Simulation summary

Si₀.₇₉Sr₀.₁₆Mg₀.₀₅O₀.₆₅N₀.₇₆ glass by r2SCAN+rVV10 (remark: a learned potential made the glass) -> harmonic vibrational heat capacity per unit mass at 100 K 0.212 J g⁻¹ K⁻¹, harmonic vibrational heat capacity per unit mass at 150 K 0.340 J g⁻¹ K⁻¹, harmonic vibrational heat capacity per unit mass at 200 K 0.451 J g⁻¹ K⁻¹, harmonic vibrational heat capacity per unit mass at 250 K 0.546 J g⁻¹ K⁻¹, harmonic vibrational heat capacity per unit mass at 300 K 0.625 J g⁻¹ K⁻¹, harmonic vibrational heat capacity per unit mass at 400 K 0.743 J g⁻¹ K⁻¹
Ga₀.₃₈Sn₀.₃₃In₀.₂₉O₁.₆₆₅ glass by r2SCAN+rVV10 (remark: a learned potential made the glass) -> Cahill-Pohl minimum thermal conductivity at 300 K 0.94 W m-1 K-1, high-temperature minimum thermal conductivity (Cahill model) 1.1 W m-1 K-1, longitudinal sound velocity 5.10 km/s, shear sound velocity 2.60 km/s